α-cristobalite SiO2(101) surface with 4.9 single silanol groups per nm², band of the O-H stretch of weakly hydrogen-bonded OH bonded to Hf and Si (one mode per cell) at the reacting site after the step In-O-H* + HfCl4 → In-O-HfCl3* + HCl (earlier: InMe3 binds at O-H and loses Me as CH4, then H2O replaces the grafted group's Me with OH, releasing CH4 (twice)), slab model with a cell area of 1.6 nm² by r2SCAN+rVV10 (remark: such values missed their lab check in r2SCAN+rVV10; the product may have lower forms; rough for a hydrogen-bonded group) -> Morse-estimated fundamental ν01 3292 1/cm
amorphous HfO2 with 6.7 OH/nm², band of the O-H stretch of weakly hydrogen-bonded OH bonded to two Hf (the higher in wavenumber of 2 such; 2 modes per cell) at the reacting site before the step O-H* + O-HfCl3* → (O)2HfCl2* + HCl (earlier: HfCl4 binds at O-H and loses Cl as HCl), slab model with a cell area of 1.2 nm² by r2SCAN+rVV10 (remark: such values missed their lab check in r2SCAN+rVV10; one small patch, and a learned potential made the glass; rough for a hydrogen-bonded group) -> Morse-estimated fundamental ν01 3544 1/cm
β-Si3N4(0001) with 6.0 OH and 6.0 NH per nm², band of the O-H stretch of hydrogen-bonded OH bonded to Si (the lower in wavenumber of 2 such; one mode per cell) at the reacting site after the step O-H* + Hf(NMe2)4 → O-Hf(NMe2)3* + HNMe2, 1.5 nm² cell by r2SCAN+rVV10 (remark: such values missed their lab check in r2SCAN+rVV10; the product may have lower forms; rough for a hydrogen-bonded group) -> Morse-estimated fundamental ν01 3234 1/cm